DFT results

## InAuYb [P-62m]
r2SCAN results
n(In 5s) per atom summed over filled states: 1.1
centroid of the occupied In 5s PDOS (EF = 0): -5.83 eV
n(In 5p) per atom summed over filled states: 2.2
centroid of the occupied In 5p PDOS (EF = 0): -2.76 eV